- ordered Si0.5Ge0.5 [Pmma], (010)-plane biaxial strain: +1.5%: HSE06 calculated band gap 0.83 eV; vs observed: Si0.5Ge0.5 (alloy, amorphous): optical gap 1.43 eV (film, hydrogenated a-Si,Ge:H, about 50 at.% Ge, magnetron sputtered, Tauc plot)